| Formula | Space group | Functional | Result |
|---|---|---|---|
| C24H34Cl4N2O4Ti | P-1 | r2SCAN+rVV10 | N-site Vzz -2.94 ×10²¹ V/m²; quadrupole asymmetry parameter for nitrogen 0.66; N NQCC (absolute value) 1.45 MHz; maximum nitrogen nuclear quadrupole resonance (NQR) frequency 1.33 MHz; Ti-site Vzz -7.20 ×10²¹ V/m²; quadrupole asymmetry parameter for titanium 0.22 |
| tetragonal Ag1 B2 Mg2 Rh5 | P4/mbm | r²SCAN | B-site Vzz 0.55 ×10²¹ V/m²; quadrupole asymmetry parameter for boron 0.24; B NQCC (absolute value) 0.541 MHz; maximum boron nuclear quadrupole resonance (NQR) frequency 0.273 MHz |
| hexagonal Cu1 Ga3 Ta2 | P6_3/mmc | r²SCAN | Ta-site Vzz -11.4 ×10²¹ V/m²; quadrupole asymmetry parameter for tantalum 0.00; Ta NQCC (absolute value) 871 MHz; maximum tantalum nuclear quadrupole resonance (NQR) frequency 187 MHz; Cu-site Vzz 2.65 ×10²¹ V/m²; quadrupole asymmetry parameter for copper 0.00 |
| cubic In1 La12 Rh6 | Im-3 | r²SCAN | La-site Vzz -8.02 ×10²¹ V/m²; quadrupole asymmetry parameter for lanthanum 0.39; La NQCC (absolute value) 40.0 MHz; maximum lanthanum nuclear quadrupole resonance (NQR) frequency 8.43 MHz; Rh-site Vzz 12.2 ×10²¹ V/m²; quadrupole asymmetry parameter for rhodium 0.67 |
| triclinic In2 Mg1 O6 V1 | P1 | r2SCAN+U | Mg-site Vzz 0.82 ×10²¹ V/m²; quadrupole asymmetry parameter for magnesium 0.54; Mg NQCC (absolute value) 3.95 MHz; maximum magnesium nuclear quadrupole resonance (NQR) frequency 1.13 MHz; V-site Vzz 6.78 ×10²¹ V/m²; quadrupole asymmetry parameter for vanadium 0.11 |
| tetragonal Al5 Cr1 Zr1 | P4/mmm | r²SCAN | Zr-site Vzz -4.23 ×10²¹ V/m²; quadrupole asymmetry parameter for zirconium 0.00; Zr NQCC (absolute value) 18.0 MHz; maximum zirconium nuclear quadrupole resonance (NQR) frequency 5.41 MHz; Cr-site Vzz -0.61 ×10²¹ V/m²; quadrupole asymmetry parameter for chromium 0.00 |
| rhombohedral La3 Sc3 Se8 Y1 | R-3m | r2SCAN+rVV10 | Sc-site Vzz -0.42 ×10²¹ V/m²; quadrupole asymmetry parameter for scandium 0.46; Sc NQCC (absolute value) 2.25 MHz; maximum scandium nuclear quadrupole resonance (NQR) frequency 0.472 MHz |
| monoclinic Ga1 H1 O5 S1 | C2/c | r²SCAN | Ga-site Vzz -8.91 ×10²¹ V/m²; quadrupole asymmetry parameter for gallium 0.16; Ga NQCC (absolute value) 36.8 MHz; maximum gallium nuclear quadrupole resonance (NQR) frequency 18.5 MHz; H-site Vzz 4.04 ×10²¹ V/m²; quadrupole asymmetry parameter for hydrogen 0.13 |